Calculated properties

- Sn<sub>4</sub>InRh<sub>3</sub>Ba<sub>2</sub> [P-4m2]: r²SCAN field gradient Vzz (Ba) 4.32 ×10²¹ V/m², field gradient's asymmetry (Ba) 0.76, quadrupole coupling size (Ba) 24.6 MHz, highest NQR line (Ba) 13.4 MHz, field gradient Vzz (In) -6.08 ×10²¹ V/m², field gradient's asymmetry (In) 0.00
- NiCoLaSi<sub>2</sub> [I-4m2]: r²SCAN (remark: metallic, and in good metals electrons carry most of the heat) bulk over shear modulus 1.49, longitudinal sound speed 6.00 km/s, transverse sound speed 3.57 km/s, mean sound speed 3.95 km/s, Debye temperature 464 K, minimum lattice thermal conductivity 1.1 W/(m K)